At the r2SCAN level, vacancy-assisted Cr migration in Au (Fm-3m) (Au-site substitutional–vacancy pair, vacancy also on the Au site) shows a Bader charge of Cr (in the lowest state) of 1.05 e, a magnetic moment of Cr (in the lowest state) of 3.82 μB, a relaxation volume (in the lowest state) of -8.6 Å³ and a shortest Cr-Au distance (in the lowest state) of 2.87 Å.
According to RPBE, one Co adatom on 0.25 ML N/Pt(111) (remark: not checked against measurements; the added element's arrangement is assumed) has a hopping diffusion barrier in the easiest direction of 0.450 eV.
At the RPBE level, S substituting for Al at the Σ3 (111)[1-10] symmetric tilt grain boundary in IrAl with the CsCl structure (one solute per 0.62 nm² of boundary area) (remark: not checked against measurements) shows a segregation energy from a substitutional site in bulk IrAl (negative if bound) (most stable site) of -1.49 eV.
According to optB86b-vdW, a bilayer of GaSe-type GaInSe2 (Se-Ga-In-Se from the bottom) on GaSe-type GaInSe2 (Se-In-Ga-Se from the bottom) in AbbA BccB stacking (stacking sequence read from the bottom up, capital letters denote anions) (remark: not checked against measurements; sensitive to the choice of valence shells) has an interlayer spacing between the facing atomic planes of 3.128 Å.
According to r2SCAN-D4//ωB97X-D3(BJ), the gas-phase dissociative electron attachment e⁻ + SbMe2(OSiMe3) → SbMe(OSiMe3)⁻ + CH3 (remark: not checked against measurements) has a thermochemical threshold energy at 0 K of 1.28 eV.
According to r2SCAN, an In atom (with a share of the trapped electrons; neighbours O at 2.12, 2.15, 2.23 and 2.42 Å; nearest metal In at 2.95 Å; 1.82 Å from the defect) at an O vacancy with one H 3.4 Å away (charge -1; as H on metal; the missing O was bonded to 2 In, 1 Ga and 1 Zn; the metals nearest to the vacant site are In at 1.5 Å, In at 1.8 Å, In at 2.6 Å, In at 2.8 Å and Ga at 3.4 Å) in amorphous InGaZnO_x (In/Ga/Zn molar ratio 2/3/1) (remark: a learned potential made the glass; metals trap two of the electrons, and in HSE06 such forms are almost never as stable as charge +1) has a gain of s electrons in the atom's sphere (relative to the same atom without the defect) of 0.12.
At the HSE06 level, Rh<sub>Cd</sub> in Mg<sub>3</sub>CdTe<sub>4</sub> (P-43m) (chemically ordered alloy) shows an emission width at 300 K (hole capture at charge -1) of 0.31 eV.
At the r2SCAN with HSE06 band edges level, Cu on Zr's site in ZrSiO4 (I41/amd) (with the pure elements as reservoirs) (remark: not checked against measurements) shows a formation energy with Fermi level in mid gap of 10.54 eV and a most stable charge with Fermi level in mid gap of -2 e.
At the PBEsol on rescaled r2SCAN geometries level, interstitial B (B<sub>i</sub>) diffusion in IrO<sub>2</sub> (P4<sub>2</sub>/mnm) (remark: not checked against measurements) shows a migration barrier for diffusion along [001] (without zero-point energy) of 1.47 eV and a migration barrier for diffusion along [001] (with zero-point energy from r2SCAN) of 1.44 eV.
According to PBE0-D3(BJ) on r2SCAN+rVV10 geometries, the reaction In-O + HCl → In-Cl + H-O of one molecule with one In-O bond in In<sub>2</sub>O<sub>3</sub> in non-crystalline form (at one 2.02 Å bond selected for low product energy, attacked In coordinated by 5 O, leaving O by 3 In, In–O–In angles of 91° and 119° to the breaking bond) (remark: a learned potential made the glass) has a calculated gap of the cell at Γ (before the molecule comes) of 2.84 eV.
At the harmonic transition-state theory on optB88-vdW//rev-vdW-DF2 level, *IrF<sub>6</sub> + *Si → *IrF<sub>5</sub> + *SiF on Ir(100) (remark: the same calculation in rev-vdW-DF2 missed its lab check on barriers; the path may rise further; only an estimate, as no saddle converged) shows a log10 of the forward rate constant in s⁻¹ (200 °C, per site at unit coverages) of 11.2, a log10 of the forward rate constant in s⁻¹ (300 °C, per site at unit coverages) of 11.4, a log10 of the forward rate constant in s⁻¹ (400 °C, per site at unit coverages) of 11.5 and a log10 of the backward rate constant in s⁻¹ (300 °C, per site at unit coverages) of -15.2.
According to r2SCAN, P bound to a monovacancy in W (Pm-3n) (P in V_W at the preferred W site, CN = 10 W, vacancy cost included, P from P2(g)) (remark: not checked against measurements) has a solution energy (without zero-point energy) of 0.08 eV and a solution energy (with zero-point energy) of 0.10 eV.